| formula | method | remark | zero-frequency dielectric constant |
|---|---|---|---|
| amorphous 42ZnO·27SnO2·18WO3·13SiO2 | r²SCAN | a learned potential made the glass | 11.4 |
| amorphous Zn69Ge14Al11W6 oxide | r²SCAN | a learned potential made the glass | 11.3 |
| amorphous Si73H18O9 at 1.981 g/cm³ | r²SCAN | a learned potential made the glass | 12.5 |
| amorphous 70ZnO·30HfO2 | r²SCAN | a learned potential made the glass | 14.7 |
| a-(HfO2)0.78(ZrO2)0.22 | r²SCAN | a learned potential made the glass | 20.9 |
| amorphous 82Ta2O5·12La2O3·6Nb2O5 | r²SCAN | a learned potential made the glass | 21.0 |
| amorphous 75.8TiO2·24.2Ta2O5 | r²SCAN | a learned potential made the glass | 25.9 |
| amorphous Zn50In31W19 oxide | r²SCAN | a learned potential made the glass | 14.8 |
| amorphous Si58Y28Li14 oxide | r²SCAN | a learned potential made the glass | 8.15 |
| amorphous Ge17Se63S20 | r²SCAN | a learned potential made the glass | 6.94 |
| a-Sn10Sb20Se70 | r²SCAN | a learned potential made the glass | 20.0 |
| a-Si47B15C14N24 (density 2.261 g/cm³) | r²SCAN | a learned potential made the glass | 11.7 |